Computed values

According to r²SCAN, MgSb2O6 (P-31m) has an energy separation to the next conduction band at the CBM of 3.39 eV, a smallest energy separation to the next band among states near the valence band maximum of 0.00 eV, an effective hole mass m_h* along the direction of smallest mass of 1.57 mₑ, a hole effective mass in the heaviest direction of 13.4 mₑ, a splitting between the spin-up and spin-down valence band maxima of 0.00 eV and a separation ΔE between the top valence band and the next lower band at the hole band edge of 0.67 eV.

At the Boltzmann equation in r2SCAN level, α-GaPO4 shows a ratio of coherence conductivity κ_c to total lattice thermal conductivity κ_L at room temperature (BTE with the r2SCAN functional) of 11.27 %, an anisotropy factor κ_lat(max)/κ_lat(min) at room temperature from the BTE with the r2SCAN meta-GGA of 1.87, a smallest principal value of the lattice thermal conductivity tensor at room temperature from the Boltzmann transport equation with r²SCAN of 2.43 W/m·K, a mean ratio of phonon line width to phonon frequency at room temperature (DFT-BTE, r2SCAN) of 2.82 % and a directionally averaged lattice contribution to the thermal conductivity at room temperature (DFT, r2SCAN) of 3.14 W/m·K.

According to r²SCAN, LaTi2N2 (Immm) has a ρ of 5.70 g cm⁻³, an energy relative to the most stable decomposition products of 58 meV/atom, a crystal binding energy relative to isolated atoms of 6.08 eV atom⁻¹ and a DOS at the Fermi level of 0.54 per eV per atom.

According to r2SCAN+rVV10, Pb5ZrTi4O15 (Cmm2) has a formation energy from the elements of -2.63 eV atom⁻¹.

Measurements on Ge0.5Na0.5Sb0.5Te1.5 (alloy, cubic, Fm-3m) find a density of 5.64 g/cm³ (X-ray density, metastable, quenched). At the r2SCAN+rVV10 level, NaGeSbTe3 (P3m1) shows a ρ of 5.60 g cm⁻³, an energy relative to the most stable decomposition products of 23 meV/atom and a crystal binding energy relative to isolated atoms of 2.93 eV atom⁻¹.

According to Boltzmann transport at a constant relaxation time (r2SCAN's bands fitted to HSE06's, without spin-orbit coupling), BiSc3S6 (P21/m) (temperature: 900, bands: hse06, doping: 19) has a CRTA Seebeck coefficient α at 900 K for 10¹⁹ cm⁻³ electron doping of -496 μV/K, a m*_cond (10¹⁹ electrons/cm³, 900 K) of 1.43 mₑ, a Fermi surface complexity factor at an electron concentration of 10¹⁹ cm⁻³ and 900 K of 1.2, an n-type PF_max (900 K, τ = 10 fs) of 28.7 μW/(cm K²), a best-axis power factor S²σ at optimal electron doping at 900 K for a relaxation time of 10 fs of 51.8 μW/(cm K²) and a peak σS² along the most favorable axis relative to σS² along the least favorable axis at equal n-type doping (900 K) of 3.3.

According to r²SCAN, the (211) surface of Mn3FeGe2 (Amm2) has a γ_surf of 1.19 J/m^2.

According to r²SCAN, tetragonal AgGaS2 has a phonon thermal conductivity κ_ph in the direction where it is highest, from the Boltzmann equation with r2SCAN at room temperature of 1.07 W/m·K.

At the r2SCAN, of the electrons alone, at long wavelengths level, AgTeO3 (P21/m) shows a n_max − n_min of 0.134 and a refractive index of 2.241.

According to HSE06, EuMnSbF (P4/nmm) (temperature: 300) (remark: without scattering by spins) has a lattice thermal conductivity along the most conductive direction at room temperature from the Boltzmann transport equation with HSE06 of 3.24 W/m·K, an average isotopically pure lattice thermal conductivity at room temperature (BTE, HSE06) of 2.87 W/m·K, a lattice thermal conductivity along the a axis at room temperature from the Boltzmann transport equation with HSE06 of 3.24 W/m·K, a b-axis lattice thermal conductivity at room temperature (HSE06, phonon BTE) of 3.24 W/m·K and a BTE-predicted c-direction phonon thermal conductivity κ_ph at room temperature in HSE06 of 2.12 W/m·K.

According to r²SCAN, the (114) surface of Mn4Fe3Al (Immm) has a γ_surf of 1.99 J/m^2.

According to r²SCAN, Sr4CaSi3 (I4/mcm) has a calculated VBM–CBM gap of 0.00 eV.

At the r2SCAN's bands fitted to HSE06's (with spin-orbit coupling) level, AgMg2InSe4 (Cm) shows an E_g used (HSE06+SOC) of 1.15 eV.

Experimentally, CdSe (F-43m) has a band gap of 1.7 eV (zincblende, 300 K). According to QSGW, zinc-blende CdSe (F-43m) has a smallest direct gap from quasiparticle self-consistent GW of 2.14 eV.

According to r2SCAN+rVV10, TaRu2 (I4/mmm) has a cell volume per atom of 14.9 Å³/atom.

At the AMSET without the carriers' screening of phonons (r2SCAN's bands fitted to HSE06's, with spin-orbit coupling) level, Ge2SeS (P21/m) shows a μ_h (AMSET, 600 K) of 15 cm2/V·s, an AMSET power factor S²σ at optimal hole doping at 600 K of 20.9 μW/(cm K²), a S (AMSET, p = 10¹⁹ cm⁻³, T = 600 K) of 455 μV/K, a ZT_max (p-type, T = 600 K, κ_ph assumed) of 0.76, a hole mobility μ_h at 600 K along the second-highest-mobility axis (AMSET) of 14 cm2/V·s and a polar optical phonon scattering rate of holes in the pure crystal at 600 K of 115.1 per ps.

Experimentally, ZnTiO3 (R-3) has a density of 5.16 g/cm³. According to r²SCAN, LiNbO3-type ZnTiO3 (R3c) has a ρ of 5.22 g cm⁻³, an energy relative to the most stable decomposition products of 35 meV/atom and a crystal binding energy relative to isolated atoms of 5.56 eV atom⁻¹.

At the r²SCAN level, PdPtTe3 (R-3m) shows a ρ_0λ of 23.8 10⁻¹⁶ Ω m², a product of bulk resistivity and mean free path along the most favourable axis of 18.9 10⁻¹⁶ Ω m², a ρλ figure of merit along the least favorable axis of 48.9 10⁻¹⁶ Ω m² and a transport spin polarisation P_t (negative for minority spin) of 0.00 %.

According to r2SCAN+U, CuHgMn2O6 (C2/m) has a shear modulus of 38 GPa and a Young's modulus E of 97 GPa.

At the Eliashberg theory (on r2SCAN's linear response, with PBEsol's spin-orbit correction) level, TaRu3 (Pm-3m) shows an intrinsic coherence length ξ_0 (r²SCAN, SOC-corrected where applicable) of 69 nm, a λ × mean-squared phonon energy of 251 meV² and a logarithmic moment ω_log of the Eliashberg spectral function at the r2SCAN level, after any spin-orbit correction of 16.4 meV.

According to r2SCAN+U, SrZnMn(PO4)2 (P-1) (remark: without scattering by spins) has a lattice thermal conductivity along the a axis at room temperature from the Boltzmann transport equation with r2SCAN+U of 2.40 W/m·K, a κ_lat,b (300 K, BTE, r²SCAN+U) of 2.11 W/m·K, a κ_ph ∥ c (300 K, BTE, r2SCAN with Hubbard U) of 2.15 W/m·K, a largest principal value of the r2SCAN+U BTE lattice thermal conductivity tensor at room temperature of 2.44 W/m·K and a r2SCAN+U BTE mean phonon thermal conductivity at room temperature neglecting phonon-isotope scattering of 2.21 W/m·K.

According to r²SCAN, CdAlON (Pmc21) has a cell volume per atom of 12.8 Å³/atom.

At the r2SCAN+rVV10 level, Pr3SbTe2 (C2/m) shows an incompressibility of 61 GPa.

At the r²SCAN level, the (111) surface of CrB-type VB shows a γ_surf of 3.50 J/m^2.

At the linear response in r2SCAN level, TlSc4Se3 (P63/mmc) shows a λ of 0.65.

At the r2SCAN+D4 level, ZrCl (R-3m) shows a calculated VBM–CBM gap of 0.00 eV.

According to r²SCAN, Sc3AlB4 (P-6m2) has a cell volume per atom of 12.7 Å³/atom.

At the at 0 K, r2SCAN level, LiNbO3-type MgSnO3 shows a largest clamped electro-optic coefficient of 2.39 pm/V, a max. n³r^S of 17.3 pm/V and a clamped (n³r/ε)_max with ε along the field of 1.43 pm/V.

According to r²SCAN, Ti2ZnN (Cmcm) has a transport spin polarisation P_t (negative for minority spin) of 0.00 %, a minimum plasma frequency over all directions of 2.42 eV, a maximum plasma frequency over all directions of 3.71 eV, a ρ_0λ of 17.4 10⁻¹⁶ Ω m², a product of bulk resistivity and mean free path along the most favourable axis of 10.9 10⁻¹⁶ Ω m² and a ρλ figure of merit along the least favorable axis of 30.8 10⁻¹⁶ Ω m².

At the r²SCAN level, the (0001) surface of CuSiAsS (R3m) (remark: may be polar) shows a γ_surf of 0.45 J/m^2.

According to HSE06, SnSi2S6 (C2/c) has a calculated minimum direct band gap of 2.91 eV.

According to r²SCAN, the (11-26) surface of ThSc2Co9 (R-3m) has a WF of 3.76 eV.